Computed values

crystal, system, theory, remark, result
a-GaZnO (Ga:Zn = 1:5), "O atom (bonded to 1 Ga and 2 Zn; 2.98 Å from the defect) at an O vacancy holding one H (charge -1; as H on metal; the missing O was bonded to 1 Ga and 3 Zn; nearest metals Ga at 1.6 Å, Zn at 1.8 Å, Zn at 2.1 Å, Zn at 2.7 Å and Ga at 3.2 Å)", r2SCAN, "such values missed their lab check; a learned potential made the glass; metals trap two of the electrons, and in HSE06 such forms are almost never as stable as charge +1", nuclear quadrupole coupling constant C_Q of ¹⁷O 4.81 MHz; asymmetry parameter of the nuclear quadrupole interaction 0.41
amorphous In-Ga-Zn oxide (In:Ga:Zn = 2:1:2), "O atom (bonded to 2 In and 2 Zn; 3.34 Å from the defect) at interstitial H (charge +1; as a hydroxyl; nearest metals Zn at 2.4 Å, In at 2.7 Å, In at 2.7 Å, In at 2.8 Å and Zn at 2.9 Å)", r2SCAN, such values missed their lab check; a learned potential made the glass, nuclear quadrupole coupling constant C_Q of ¹⁷O 2.26 MHz; asymmetry parameter of the nuclear quadrupole interaction 0.55
a-GaZnO (Ga:Zn = 5:1), "O atom (bonded to 3 Ga; 2.87 Å from the defect) at an O vacancy holding one H (charge -1; as H on metal; the missing O was bonded to 2 Ga and 2 Zn; nearest metals Zn at 1.6 Å, Ga at 1.8 Å, Ga at 2.1 Å, Zn at 2.2 Å and Ga at 3.2 Å)", LAK on r2SCAN geometries, such values missed their lab check; a learned potential made the glass; metals trap two of the electrons, nuclear quadrupole coupling constant C_Q of ¹⁷O 5.43 MHz
a-In–Ga–Zn–O with cation ratio In:Ga:Zn = 5:1:3, "O atom (bonded to 1 In and 2 Ga at 1.86 to 2.17 Å), quenched structure 6, no defects", LAK on r2SCAN geometries, such values missed their lab check; a learned potential made the glass, nuclear quadrupole coupling constant C_Q of ¹⁷O 5.90 MHz
a-InZnO (In:Zn = 1:1), "O atom (bonded to 2 In and 1 Zn; 3.63 Å from the defect) at an O vacancy holding two H (charge 0; as two H on metals; the missing O was bonded to 3 In; nearest metals In at 1.9 Å, In at 2.3 Å, In at 2.4 Å, Zn at 3.2 Å and Zn at 3.3 Å)", HSE06 on r2SCAN geometries, such values missed their lab check; a learned potential made the glass; includes a lasting rearrangement of the glass, nuclear quadrupole coupling constant C_Q of ¹⁷O 3.80 MHz
a-InZnO (In:Zn = 1:5), "O atom (neighbours Zn at 1.96 Å (which has 4 O), Zn at 2.01 Å (4 O), Zn at 2.04 Å (4 O), In at 2.17 Å (3 O); 2.91 Å from the defect) at an O vacancy (charge 0; the missing O was bonded to 2 In and 2 Zn; nearest metals In at 1.7 Å, Zn at 1.9 Å, Zn at 2.1 Å, In at 2.9 Å and Zn at 3.2 Å)", LAK on r2SCAN geometries, such values missed their lab check; a learned potential made the glass; it may ionize in a larger cell, nuclear quadrupole coupling constant C_Q of ¹⁷O -0.86 MHz; asymmetry parameter of the nuclear quadrupole interaction 0.42
a-In–Ga–Zn–O with cation ratio In:Ga:Zn = 3:2:1, "O atom (bonded to 2 In and 1 Ga; to 2 In and 2 Ga without the defect; 3.05 Å from the defect) at an O vacancy (charge 0; the missing O was bonded to 1 In, 2 Ga and 1 Zn; nearest metals Ga at 1.8 Å, In at 1.8 Å, Zn at 2.5 Å, Ga at 2.5 Å and Ga at 3.5 Å)", LAK on r2SCAN geometries, such values missed their lab check; a learned potential made the glass, nuclear quadrupole coupling constant C_Q of ¹⁷O 1.39 MHz
a-InGaO (In:Ga = 2:1), "O atom (bonded to 2 In and 2 Ga at 1.95 to 2.32 Å), quenched structure 7, no defects", r2SCAN with semicore states, such values missed their lab check; a learned potential made the glass, nuclear quadrupole coupling constant C_Q of ¹⁷O 3.12 MHz
a-InGaO (In:Ga = 1:1), "O atom (bonded to 2 In and 1 Ga; 2.44 Å from the defect) at interstitial H (charge -1; as a hydroxyl; nearest metals In at 2.5 Å, In at 2.5 Å, In at 2.6 Å, In at 2.8 Å and Ga at 3.0 Å)", LAK on r2SCAN geometries, "such values missed their lab check; a learned potential made the glass; metals trap two of the electrons, and in HSE06 such forms are almost never as stable as charge +1; includes a lasting rearrangement of the glass", nuclear quadrupole coupling constant C_Q of ¹⁷O 4.00 MHz
amorphous In-Zn oxide (In:Zn = 2:1), "O atom (bonded to 4 In at 2.06 to 2.25 Å), defect-free, quenched sample 4", r2SCAN with semicore states, "such values missed their lab check; a learned potential made the glass; the sign means little, as η is near 1", nuclear quadrupole coupling constant C_Q of ¹⁷O 2.47 MHz
a-GaZnO (Ga:Zn = 2:1), "O atom (bonded to 2 Ga and 1 Zn at 1.85 to 2.00 Å) (the higher in coupling of 2 such), quenched structure 8, no defects", r2SCAN with semicore states, such values missed their lab check; a learned potential made the glass, nuclear quadrupole coupling constant C_Q of ¹⁷O 5.92 MHz
a-In–Ga–Zn–O with cation ratio In:Ga:Zn = 1:1:2, "O atom (bonded to 1 In, 1 Ga and 2 Zn; 3.16 Å from the defect) at an O vacancy holding one H (charge +1; as H on metal; the missing O was bonded to 2 In and 2 Zn; nearest metals Zn at 1.7 Å, In at 2.2 Å, In at 2.5 Å, Zn at 2.7 Å and Ga at 3.2 Å)", r2SCAN, such values missed their lab check; a learned potential made the glass, nuclear quadrupole coupling constant C_Q of ¹⁷O 3.99 MHz; asymmetry parameter of the nuclear quadrupole interaction 0.50
amorphous In2O3, "O atom (bonded to 4 In; 3.40 Å from the defect) at interstitial H (charge +1; as a hydroxyl; nearest metals In at 2.5 Å, In at 2.6 Å, In at 2.6 Å, In at 3.0 Å and In at 3.4 Å)", LAK on r2SCAN geometries, such values missed their lab check; a learned potential made the glass, nuclear quadrupole coupling constant C_Q of ¹⁷O 5.06 MHz
amorphous In-Zn oxide (In:Zn = 1:2), "O atom (bonded to 2 In and 2 Zn; 3.08 Å from the defect) at interstitial H (charge -1; as H on metal; nearest metals Zn at 1.6 Å, Zn at 1.7 Å, In at 2.8 Å, Zn at 2.8 Å and Zn at 3.3 Å)", HSE06 on r2SCAN geometries, such values missed their lab check; a learned potential made the glass; usually not the lowest form at this charge, nuclear quadrupole coupling constant C_Q of ¹⁷O 3.00 MHz
amorphous In-Ga oxide (In:Ga = 1:5), "O atom (bonded to 1 In and 2 Ga; 3.52 Å from the defect) at interstitial H (charge +1; as a hydroxyl; nearest metals Ga at 2.3 Å, Ga at 2.5 Å, In at 2.5 Å, Ga at 2.6 Å and Ga at 3.0 Å)", LAK on r2SCAN geometries, such values missed their lab check; a learned potential made the glass, nuclear quadrupole coupling constant C_Q of ¹⁷O 5.88 MHz
amorphous InGaZnO4 with a low mass density of 5.24 g cm⁻³, "O atom (bonded to 1 Ga and 2 Zn; 3.42 Å from the defect) at interstitial H (charge -1; as a hydroxyl; nearest metals Zn at 2.6 Å, In at 2.7 Å, Ga at 3.4 Å, Ga at 3.5 Å and Zn at 3.6 Å)", LAK on r2SCAN geometries, "such values missed their lab check; a learned potential made the glass; metals trap two of the electrons, and in HSE06 such forms are almost never as stable as charge +1; includes a lasting rearrangement of the glass", nuclear quadrupole coupling constant C_Q of ¹⁷O 4.65 MHz
a-In–Ga–Zn–O with cation ratio In:Ga:Zn = 1:4:1, "O atom (bonded to 1 In and 2 Ga at 1.78 to 2.15 Å), quenched structure 4, no defects", LAK on r2SCAN geometries, such values missed their lab check; a learned potential made the glass, nuclear quadrupole coupling constant C_Q of ¹⁷O 4.71 MHz
a-In–Ga–Zn–O with cation ratio In:Ga:Zn = 2:3:1, "O atom (bonded to 1 In and 2 Ga; to 2 In and 2 Ga without the defect; 2.82 Å from the defect) at an O vacancy holding two H (charge +2; as one H on metal and a hydroxyl; the missing O was bonded to 1 In and 2 Ga; nearest metals Ga at 1.8 Å, In at 2.2 Å, Ga at 2.5 Å, Ga at 3.4 Å and Ga at 3.8 Å)", HSE06 on r2SCAN geometries, "such values missed their lab check; a learned potential made the glass; the sign means little, as η is near 1", nuclear quadrupole coupling constant C_Q of ¹⁷O 5.35 MHz
a-In–Ga–Zn–O with cation ratio In:Ga:Zn = 1:2:1, "O atom (bonded to 1 In, 1 Ga and 2 Zn; 3.00 Å from the defect) at an O vacancy holding two H (charge +2; as one H on metal and a hydroxyl; the missing O was bonded to 1 In, 1 Ga and 1 Zn; nearest metals Zn at 1.9 Å, Ga at 2.1 Å, In at 2.9 Å, Ga at 3.3 Å and Ga at 3.3 Å)", LAK on r2SCAN geometries, such values missed their lab check; a learned potential made the glass, nuclear quadrupole coupling constant C_Q of ¹⁷O 2.66 MHz
a-In–Ga–Zn–O with cation ratio In:Ga:Zn = 5:1:6, "O atom (bonded to 1 In, 1 Ga and 1 Zn; to 2 In, 1 Ga and 1 Zn without the defect; 3.69 Å from the defect) at interstitial H (charge -1; as a hydroxyl; nearest metals Zn at 2.6 Å, In at 2.7 Å, Ga at 2.8 Å, In at 2.9 Å and In at 2.9 Å)", r2SCAN, "such values missed their lab check; a learned potential made the glass; it may ionize in a larger cell; metals trap two of the electrons, and in HSE06 such forms are almost never as stable as charge +1", nuclear quadrupole coupling constant C_Q of ¹⁷O 3.53 MHz; asymmetry parameter of the nuclear quadrupole interaction 0.64
amorphous In-Ga-Zn oxide (In:Ga:Zn = 1:3:6), "O atom (bonded to 2 Ga and 1 Zn; 2.06 Å from the defect) at an O vacancy (charge +2; the missing O was bonded to 1 In, 1 Ga and 2 Zn; nearest metals Ga at 2.2 Å, Zn at 2.2 Å, Zn at 2.3 Å, In at 2.5 Å and Zn at 2.9 Å)", LAK on r2SCAN geometries, such values missed their lab check; a learned potential made the glass, nuclear quadrupole coupling constant C_Q of ¹⁷O 4.55 MHz
amorphous Ga2O3, "O atom (bonded to 3 Ga; 2.81 Å from the defect) at interstitial H (charge +1; as a hydroxyl; nearest metals Ga at 2.5 Å, Ga at 2.5 Å, Ga at 2.6 Å, Ga at 2.8 Å and Ga at 2.8 Å)", r2SCAN, such values missed their lab check; a learned potential made the glass, nuclear quadrupole coupling constant C_Q of ¹⁷O -4.11 MHz; asymmetry parameter of the nuclear quadrupole interaction 0.86
amorphous In-Ga-Zn oxide (In:Ga:Zn = 10:1:1), "O atom (bonded to 4 In; 3.04 Å from the defect) at an O vacancy holding one H (charge -1; as H on metal; the missing O was bonded to 3 In; nearest metals In at 1.8 Å, In at 2.2 Å, In at 2.2 Å, In at 2.9 Å and In at 3.6 Å)", LAK on r2SCAN geometries, "such values missed their lab check; a learned potential made the glass; it may ionize in a larger cell; metals trap two of the electrons, and in HSE06 such forms are almost never as stable as charge +1", nuclear quadrupole coupling constant C_Q of ¹⁷O -2.70 MHz
a-In–Ga–Zn–O with cation ratio In:Ga:Zn = 4:1:1, "O atom (bonded to 3 In; 3.77 Å from the defect) at an O vacancy holding one H (charge -1; as H on metal; the missing O was bonded to 3 In; nearest metals In at 1.4 Å, In at 2.2 Å, In at 2.6 Å, In at 3.6 Å and Ga at 3.8 Å)", HSE06 on r2SCAN geometries, "such values missed their lab check; a learned potential made the glass; metals trap two of the electrons, and in HSE06 such forms are almost never as stable as charge +1; includes a lasting rearrangement of the glass", nuclear quadrupole coupling constant C_Q of ¹⁷O 5.74 MHz